Calculated properties

We ran DFT-r2SCAN on TaWMo [Fmm2] and found that its heat of formation is -0.08 eV/atom.
We ran DFT-HSE06 on Ti4CoCu3 [I4mm] (remark: doubtful: it includes the strain energy of another functional's geometry) and found that its heat of formation is -0.02 eV/atom.
When Ca₄Ga₈Sn₃Ge [I4/mmm] is calculated with DFT-r2SCAN, the heat of formation is -0.29 eV/atom.
When Pb4SnSe5 [C2/m] is calculated with DFT-PBEsol, the heat of formation is -0.52 eV/atom.
When Ca₃Cu₆As₃Sb₂P [P31m] is calculated with DFT-HSE06 (remark: doubtful: it includes the strain energy of another functional's geometry), the heat of formation is -0.41 eV/atom.
When CuAsSe [Pnma] is calculated with vdW-DF2 (remark: doubtful: it includes the strain energy of another functional's geometry), the heat of formation is -0.08 eV/atom.
We ran r2SCAN+rVV10 on GST124 [Pbam] and found that its heat of formation is -0.03 eV/atom. As measured, GeSb2Te4 (layered tetradymite-like, R-3m) has a formation enthalpy of -79.14 kJ/mol (298 K, silver-saturated, extrapolated from 455-505 K, EMF of galvanic cells).
We ran DFT-r2SCAN on CoVS3 [P21/m] and found that its heat of formation is -0.83 eV/atom.
We ran MS-PBEl on Nb₁₂SeS₃ [Fm3̄] (remark: doubtful: it includes the strain energy of another functional's geometry) and found that its heat of formation is -0.14 eV/atom.
We ran vdW-DF2 on Nb₂MoGe₂ [P4/mbm] and found that its heat of formation is -0.05 eV/atom.
We ran vdW-DF2 on Mg₂Cd₃STe₄ [Cm] (remark: doubtful: it includes the strain energy of another functional's geometry) and found that its heat of formation is -0.73 eV/atom.
When GaGe₂Sb [I4̄2d] is calculated with DFT (LDA), the heat of formation is 0.03 eV/atom.
When lutetium pyrogermanate [C2/m] is calculated with DFT-r2SCAN, the heat of formation is -2.84 eV/atom.
When Pd₂AgZn₆ [P6̄2m] is calculated with DFT-HSE06 (remark: doubtful: it includes the strain energy of another functional's geometry), the heat of formation is -0.31 eV/atom.
When YPt2Ge [Pnma] is calculated with DFT-r2SCAN, the heat of formation is -1.11 eV/atom.
When RhCo2Al4 [R-3m] is calculated with DFT-HSE06 (remark: doubtful: it includes the strain energy of another functional's geometry), the heat of formation is -0.53 eV/atom.
When minium (red lead) is calculated with DFT (LDA) (remark: doubtful: it includes the strain energy of another functional's geometry), the heat of formation is -1.22 eV/atom. When it is measured, the formation enthalpy is -718.4 kJ/mol (298.15 K).
We ran DFT-r2SCAN on Pd₆Au₅Al [Immm] and found that its heat of formation is -0.30 eV/atom.
We ran MACE-MPA-0 (machine-learned potential) on Ti4CuAg11 [Pm-3m] and found that its heat of formation is 0.11 eV/atom.
We ran r2SCAN+rVV10 on Y₆CoCu₅ [Immm] (remark: doubtful: it includes the strain energy of another functional's geometry) and found that its heat of formation is -0.19 eV/atom.
When Co₅GaB₂ [Immm] is calculated with MACE-MPA-0 (machine-learned potential), the heat of formation is -0.20 eV/atom.
When Sc2HfPd3Ge3 [Amm2] is calculated with optPBE-vdW (remark: doubtful: it includes the strain energy of another functional's geometry), the heat of formation is -0.85 eV/atom.
We ran rev-vdW-DF2 on BiSbSe₂Te [R3m] and found that its heat of formation is -0.25 eV/atom.
When cesium strontium chloride [P4/mbm] is calculated with DFT-HSE06, the heat of formation is -2.44 eV/atom.
We ran BEEF-vdW on CaYRhGa [Amm2] (remark: doubtful: it includes the strain energy of another functional's geometry) and found that its heat of formation is -0.61 eV/atom.
We ran r2SCAN-L on SnGeCSi5 [P222] and found that its heat of formation is 0.32 eV/atom.
When Y₂HfGa₂ [P4/mbm] is calculated with PET-OMAD-S (machine-learned potential), the heat of formation is -0.48 eV/atom.
We ran DFT-PBEsol on PbBi₂O₆ [P3̄1m] and found that its heat of formation is -0.98 eV/atom.
When Ag8SbP2 [C2/m] is calculated with DFT-HSE06 (remark: doubtful: it includes the strain energy of another functional's geometry), the heat of formation is 0.10 eV/atom.
We ran DFT (LDA) on SrPbSe₂ [P4/mmm] (remark: doubtful: it includes the strain energy of another functional's geometry) and found that its heat of formation is -1.31 eV/atom.
We ran DFT-PBEsol on Fe₂Ni₃ [C2/m] and found that its heat of formation is -0.04 eV/atom.
We ran r2SCAN+SOC on TlAuI₆ [C2/m] (remark: doubtful: it includes the strain energy of another functional's geometry) and found that its heat of formation is -0.36 eV/atom.